Computed values

With HSE, we obtain for Cu2HgSiSSe3 [Cm] a formation energy per atom of -0.44 eV/atom.
Calculations on K2Rb2SeTe [R3m] with mBEEF yield a formation energy per atom of -1.21 eV/atom.
With SCAN+rVV10, we obtain for BiSe2 [P-1] a formation energy per atom of -0.21 eV/atom.
With HSE, we obtain for Sr2WCO6 [P-1] a formation energy per atom of -1.55 eV/atom.
Calculations on GaAl3As2PSb [Pm] with BEEF-vdW yield a formation energy per atom of -0.36 eV/atom.
Calculations on ScZn2Ge [P4/mmm] with GGA-PBEsol yield a formation energy per atom of -0.46 eV/atom.
Calculations on Rb2AuBr [P4/mmm] with r²SCAN yield a formation energy per atom of -1.18 eV/atom.
With r²SCAN, we obtain for BaNi [P6_3/mmc] a formation energy per atom of 0.07 eV/atom.
With LAK, we obtain for CaHfO3 [Cmcm] (remark: doubtful: it includes the strain energy of another functional's geometry) a formation energy per atom of -3.70 eV/atom. In the lab, CaHfO3 (Pnma) shows a formation enthalpy of -425.1 kcal/mol (298 K).
With PET-MAD-S 1.6 (machine-learned potential), we obtain for Hf2ZnGa5 [Cmmm] a formation energy per atom of -0.35 eV/atom.
Calculations on MgZnPb2As4 [I-4] with PBEsol+D3(BJ) yield a formation energy per atom of 0.06 eV/atom.
With GGA-PBEsol, we obtain for Zr2WN3 [Immm] a formation energy per atom of -1.30 eV/atom.